First-principles data

Within vdW-DF-cx, the (010) surface of NaAuSe2 (P21/c) (8.4 Å film) is found to have an ionization energy of 4.59 eV.

Within HSE06+D3, a sheet of monoclinic BiIn2Sb3Te9 (Cm, no. 8) (2-layer stack) is found to have an ionization energy of 5.19 eV.

Within GGA-PBEsol, the tetragonal GaAl4N5(100) surface (I-4, no. 82) (film thickness 3.5 Å) is found to have an ionization energy of 5.54 eV.

the orthorhombic ThCrS3(100) surface (Pnma, no. 62) (film thickness 7.1 Å) was studied in r²SCAN (remark: not the ground state), where its ionization energy equals 4.74 eV.

Within DFT-LDA, I substituting for Br in a sheet of YFBr2 (1 in 18) is found to have an ionization energy of 7.11 eV.

The (010) surface of InGaS2 (P21/m) (5.5 Å film) was studied in HSE, where its ionization energy equals 5.49 eV.

the tetragonal Cs2MgSnTe4(100) surface (I-42m, no. 121) (film thickness 4.5 Å) was studied in N12-SX, where its ionization energy equals 5.48 eV.

the rhombohedral InAl3P2As2(11-20) surface (R3m, no. 160) (film thickness 8.0 Å) was studied in r²SCAN, where its ionization energy equals 5.71 eV.

Within r2SCAN+rVV10, the (11-20) surface of SrPdF6 (R-3m) (14.5 Å film) is found to have an ionization energy of 8.89 eV.

Within HSEsol, the (101) surface of cassiterite (SnO2) (film thickness 13.3 Å) is found to have an ionization energy of 8.35 eV. Experiment gives SnO2 (P42/mnm) an ionisation energy of 8.6 eV.

the monoclinic K2CaBr4(100) surface (C2/m, no. 12) (film thickness 18.3 Å) was studied in N12-SX, where its ionization energy equals 6.60 eV.

the orthorhombic CoPS(100) surface (Pmn21, no. 31) (film thickness 13.4 Å) was studied in HSE, where its ionization energy equals 5.26 eV.